First-principles data

| compound | symmetry | system | theory | result |
|---|---|---|---|---|
| Ti₂Au₂Cd₅ | I4/mmm | - | DFT (PBE) | spin polarisation of the current, negative for the minority spin 0.0 %; difference between the highest and the lowest plasma frequency 2.45 eV |
| Lu2(NO2)Cl5 | Cm | - | the Bethe-Salpeter equation (on r²SCAN's bands) | binding energy of the lowest singlet exciton by the Bethe-Salpeter equation 3.412 eV; height of the lowest singlet exciton above the lowest triplet 1229.5 meV |
| RbGa(SeO₄)₂ | P321 | - | HSE06 hybrid DFT | theoretical least direct gap 4.86 eV |
| GeIr₂Se₂S | P2₁ | element: Ge | a learned potential, harmonic, on a structure that the potential relaxed and DFT didn't | lowest optical phonon at Γ (negative if imaginary) by a learned potential 118 cm⁻¹; highest phonon at Γ without the LO shift by a learned potential 366 cm⁻¹; lowest phonon among the waves that double the cell (negative if imaginary) by a learned potential 76 cm⁻¹; most imaginary phonon (negative, or 0 if there is none) by a learned potential 0 cm⁻¹; top of the phonon spectrum by a learned potential 371 cm⁻¹; mean phonon frequency by a learned potential 222 cm⁻¹ |